Computed values

* 4H-SiC in P63mc, hexagonal, substitutional vanadium on the Si site, 4H polytype, charge -1, spin 1, on the quasi-cubic site of Si, about C3v symmetry, nucleus: C with 3 Si at 1.85 Å and 1 V at 2.06 Å, 2.06 Å from the atom with the most spin: r2SCAN on HSE06 geometries (remark: in a test radical the isotropic part was over 25% off the all-electron value) isotropic ¹³C hyperfine coupling a -11.5 MHz, axial ¹³C hyperfine coupling b (A∥ = a + 2b) 0.59 MHz
* cubic diamond (C), Os(C), charge +1, spin 1/2, about D2d symmetry, nucleus: C with 4 C at 1.52 to 1.56 Å, 2.58 Å from the atom with the most spin, mean of 4 alike: DFT-HSE06 isotropic ¹³C hyperfine coupling a 36.7 MHz, axial ¹³C hyperfine coupling b (A∥ = a + 2b) 4.14 MHz, net spin on the atom (in its Voronoi cell) 0.031 electrons, net s spin on the atom (in its PAW sphere) 0.005 electrons, net p spin on the atom (in its PAW sphere) 0.020 electrons
* 2H-AlN, Li(Al)–C(N) complex, charge -2, spin 1/2, about C3v symmetry, nucleus: C with 3 Al at 1.89 Å and 1 Li at 2.21 Å, part of the defect and with the most spin: DD-PBE0 on HSE06 geometries isotropic ¹³C hyperfine coupling a 43.1 MHz, axial ¹³C hyperfine coupling b (A∥ = a + 2b) 60.2 MHz, net spin on the atom (in its Voronoi cell) 0.694 electrons